Simulation summary

crystal, symmetry, system, theory, remark, result, experimental value
rhombohedral BiSbTe3, "R3m, #160", -, r2SCAN+D3(BJ), doubtful: it includes the strain energy of another functional's geometry, enthalpy of formation -0.19 eV per atom, -
wurtzite boron nitride, -, "(10-10) surface plane, film thickness 11.0 Å", PW91, -, electron affinity χ 2.64 eV, "BN (cubic, F-43m): electron affinity = -0.3 eV"